We ran r²SCAN+rVV10 on a C atom (in C5HF6O2; bonded to 3 F and C; one of 2 alike) of reacted hexafluoroacetylacetone (enol) (split into C5HF6O2 (on Hf) and H (on O)) on hydroxylated monoclinic HfO2(001), with 7.6 bridging OH per nm² (coverage 0.95 per nm²) (remark: other products may be lower) and found that its d_C-F is 1.34 Å, its d_C-C is 1.54 Å and its height h above the top non-H atom of the adsorbate-free slab is 4.5 Å.